Compound & System & Theory & Remark & Result \\
\hline
a Si vacancy near the interface of nitrided SiO2 on Si(110) & 2.7 Å into the Si from interface 1, at a site bonded to 4 Si & HISS & one site in one model; one charge is only metastable; a nearby site is lower; a lower state of another sort isn't counted; the defect moves or rebonds away from this site; includes a wider rearrangement of the stack; its rebonding leaves an atom further out short of a bond; the same calculation in HSE06 missed its lab check & Et − Ev (0/-2), Si 1.59 eV \\
near-interface N dangling bond back-bonded to two Si for Si3N4 on Si(001) & a-Si3N4 side of interface 1, d = 3.1 Å & HSE06 hybrid DFT & one site in one model; one charge is only metastable; the glass itself may hold the carrier; this method missed its lab check & Et − Ev (0/-1), Si -0.44 eV \\
an O vacancy near the interface of ZrO2/SiO2 on Si(001) & 2.7 Å into the amorphous SiO2 from interface 3, the second interface of SiO2 with ZrO2, at a site bonded to 1 Si + 1 Zr & TASK & one site in one model; includes a wider rearrangement of the stack; the same calculation in HSE06 missed its lab check & Et − Ev (+2/+1), Si 0.11 eV \\
Si vacancy with added 3 H near the interface of HfO2/SiO2 on Si(001) & d = 3.0 Å into Si, interface 1: upper Si(001)/SiO2 & r2SCAN meta-GGA & one site in one model; the same calculation in HSE06 missed its lab check & Et − Ev (+1/0), Si 0.07 eV; Et − Ev (0/-1), Si 0.72 eV \\